First-principles data

compound	symmetry	system	theory	remark	result
sapphire (Al2O3)	-	molybdenum atom occupying an aluminum lattice site (MoAl), total magnetic moment 2 μB for q = -1 and 1 μB for q = -2	r²SCAN	such values missed their lab check	Franck–Condon shift d_FC in charge state -1, from the geometry of charge state -2 1.21 eV; mean number of phonons emitted (Huang–Rhys factor) on relaxing in charge state -1 from the charge -2 geometry 19; effective vibrational energy ħΩ of the charge -1 state along the -1/-2 configuration coordinate 54 meV; effective vibrational energy ħΩ of the charge -2 state along the -1/-2 configuration coordinate 51 meV; spectral width of the emission at T = 0 K (h⁺ capture, initial q = -2) 0.70 eV
AlN	-	aluminum-on-nitrogen antisite defect (AlN), total magnetic moment 0 μB for q = +4 and 1 μB for q = +3	HSE06	the same atoms are lower as another defect; one charge is never the lowest (negative U); an unsure charge correction; such values missed their lab check	Franck–Condon shift d_FC in charge state +4, from the geometry of charge state +3 1.46 eV; Franck–Condon shift d_FC in charge state +3, from the geometry of charge state +4 1.15 eV
InGaZnO4	P2/m, no. 10	tin–oxygen complex (Sn_In–O_i), ordered-cation cell, In site, coordination number 6 (O), d_avg = 2.19 Å, M = 1 μB (q = 0), M = 0 μB (q = -1)	HSE06	one charge is never the lowest (negative U); it has rearranged away from the named sites; the pair isn't bound at some charges; such values missed their lab check	Franck–Condon shift d_FC in charge state 0, from the geometry of charge state -1 1.13 eV; Franck–Condon shift d_FC in charge state -1, from the geometry of charge state 0 1.98 eV
cubic BAs	F-43m	Li on B's site	r2SCAN with HSE06 band edges	unreliable, as a larger cell changes the relaxation energy greatly	Franck–Condon shift for hole capture at charge -2 0.13 eV; average phonon energy for hole capture in charge state -2 66 meV
monoclinic HfO2	-	tantalum–hydrogen complex (Ta_Hf–H_i), total magnetic moment 0 μB for q = 0 and 1 μB for q = -1	DD-r2SCAN	such values missed their lab check	Franck–Condon shift d_FC in charge state 0, from the geometry of charge state -1 0.95 eV; mean number of phonons emitted (Huang–Rhys factor) on relaxing in charge state 0 from the charge -1 geometry 19; effective vibrational energy ħΩ of the charge 0 state along the 0/-1 configuration coordinate 42 meV; Franck–Condon shift d_FC in charge state -1, from the geometry of charge state 0 0.91 eV; mean number of phonons emitted (Huang–Rhys factor) on relaxing in charge state -1 from the charge 0 geometry 19; effective vibrational energy ħΩ of the charge -1 state along the 0/-1 configuration coordinate 41 meV
Si	-	antimony–tellurium complex (SbSi–TeSi), total magnetic moment 0 μB for q = +3 and 1 μB for q = +2	DD-r2SCAN	the pair isn't bound at some charges; such values missed their lab check	Franck–Condon shift d_FC in charge state +3, from the geometry of charge state +2 0.22 eV; mean number of phonons emitted (Huang–Rhys factor) on relaxing in charge state +3 from the charge +2 geometry 13; effective vibrational energy ħΩ of the charge +3 state along the +3/+2 configuration coordinate 16 meV; Franck–Condon shift d_FC in charge state +2, from the geometry of charge state +3 0.17 eV; mean number of phonons emitted (Huang–Rhys factor) on relaxing in charge state +2 from the charge +3 geometry 14; effective vibrational energy ħΩ of the charge +2 state along the +3/+2 configuration coordinate 12 meV
ZnO	-	bismuth atom occupying a zinc lattice site (BiZn), total magnetic moment 0 μB for q = +3 and 1 μB for q = +2	r²SCAN	one charge would lose its carrier to a band; from an extrapolated curve; such values missed their lab check	Franck–Condon shift d_FC in charge state +3, from the geometry of charge state +2 0.42 eV; mean number of phonons emitted (Huang–Rhys factor) on relaxing in charge state +3 from the charge +2 geometry 12
ordered Hf0.5Zr0.5O2	Pc, no. 7	carbon–hydrogen complex (C_O–H_i), at an O site coordinated by 1 Hf and 2 Zr (mean distance 2.11 Å), magnetic moment 0 μB in charge state +1 and 1 μB in charge state 0	HSE06	a lower electronic state was found; one charge is never the lowest (negative U); such values missed their lab check	Franck–Condon shift d_FC in charge state +1, from the geometry of charge state 0 2.58 eV